First-principles data

compound	symmetry	system	theory	remark	specific surface energy [J m-2]	experiment
wolframite InTaO<sub>4</sub>(001) surface	P2/c	d<sub>slab</sub> = 5.2 Å	DFT (r2SCAN)	-	1.41	-
rhombohedral CdZn<sub>4</sub>S<sub>4</sub>Se(11-20) surface	R3m	d<sub>slab</sub> = 7.9 Å	DFT (PBE)	-	0.27	-
rhombohedral Li<sub>2</sub>TaSbO<sub>6</sub>(11-20) surface	R-3	d<sub>slab</sub> = 5.2 Å	MACE-MPA-0 (machine-learned potential)	-	0.85	-
Al4As3Sb	Cm	(010) surface, 6.2 Å film	PET-OMAD-S+D3(BJ) (machine-learned potential)	-	0.99	-
monoclinic Pb<sub>6</sub>SeS<sub>5</sub>(010) surface	C2/m	d<sub>slab</sub> = 19.2 Å	DFT (r2SCAN)	doubtful: it includes the strain energy of another functional's geometry	0.47	-
B2 CoAl(110) surface	Pm-3m	d<sub>slab</sub> = 8.0 Å	DFT (r2SCAN)	doubtful: it includes the strain energy of another functional's geometry	2.48	-
tetragonal ThCu<sub>2</sub>Si<sub>2</sub>(100) surface	I4/mmm	d<sub>slab</sub> = 4.1 Å	r²SCAN+D3(BJ)-ATM	-	1.91	-
tetragonal In<sub>2</sub>AlAs<sub>3</sub>(100) surface	I-4m2	d<sub>slab</sub> = 6.4 Å	DFT (PBE)	-	0.57	-
trigonal Co<sub>2</sub>NiSi<sub>6</sub>(11-20) surface	P-3m1	d<sub>slab</sub> = 7.5 Å	DFT (PBEsol)	-	1.86	-
cubic Co<sub>3</sub>Au(111) surface	Pm-3m	d<sub>slab</sub> = 8.4 Å	DFT (PBE)	doubtful: it includes the strain energy of another functional's geometry	1.44	-
orthorhombic Sn(001) surface	Cmce	d<sub>slab</sub> = 9.7 Å	DFT (PBE)	-	0.30	Sn (I41/amd): mean surface energy 0.68 J/m² (solid at melting point)
rhombohedral Ti<sub>2</sub>N(11-20) surface	R-3m	d<sub>slab</sub> = 4.5 Å	DFT (PBE)	doubtful: it includes the strain energy of another functional's geometry	2.62	-
monoclinic Sb<sub>2</sub>SeTe<sub>2</sub>(010) surface	Pm	d<sub>slab</sub> = 10.5 Å	PET-OMat-S (machine-learned potential)	-	0.34	-
rhombohedral ZnSiCS(11-20) surface	R3m	d<sub>slab</sub> = 4.9 Å	DFT (PBEsol)	-	1.28	-
cubic Ta<sub>3</sub>Ti(110) surface	Fm-3m	d<sub>slab</sub> = 7.0 Å	optB88-vdW	doubtful: it includes the strain energy of another functional's geometry	2.43	-
hexagonal MoP(11-20) surface	P6<sub>3</sub>/mmc	d<sub>slab</sub> = 8.0 Å	PET-MAD-S 1.6 (machine-learned potential)	-	2.33	-
trigonal Sn<sub>3</sub>SSe<sub>2</sub>(10-10) surface	P-3m1	d<sub>slab</sub> = 7.2 Å	DFT (PBE)	doubtful: it includes the strain energy of another functional's geometry	0.17	-
wurtzite AlAs(10-10) surface	-	d<sub>slab</sub> = 10.4 Å	PBEsol+D3(BJ)	doubtful: it includes the strain energy of another functional's geometry	0.99	-
orthorhombic Ta<sub>2</sub>O<sub>5</sub>(010) surface	Cmmm	d<sub>slab</sub> = 19.5 Å	revPBE	doubtful: it includes the strain energy of another functional's geometry	0.37	-
B2 GaCo	Pm-3m	(110) surface, 16.3 Å film	WC	doubtful: it includes the strain energy of another functional's geometry	1.85	-
ZrTiO4	Pc	(010) surface, 5.0 Å film	DFT (PBE)	-	0.68	-
zircon-type CaCrO<sub>4</sub>(110) surface	-	d<sub>slab</sub> = 7.8 Å	PET-OMat-S (machine-learned potential)	-	0.42	-
In2AlSb2As	Imm2	(100) surface, 8.8 Å film	DFT (PBEsol)	-	0.48	-
bcc Nb(111) surface	-	d<sub>slab</sub> = 17.9 Å	DFT-LDA	doubtful: it includes the strain energy of another functional's geometry	2.74	Nb (Im-3m): mean surface energy 2.1 J/m² (high temperature, near melting point)